HSE06 predicts that a TiCu2Ga(110) slab (Fm-3m, #225) (4.2 Å thick film) has an electron work function of 4.18 eV.
In the lab, FeB (Pnma) shows a work function of 3.6 eV. WC gives a FeB(001) slab (Pnma, #62) (5.9 Å thick film) an electron work function of 4.82 eV.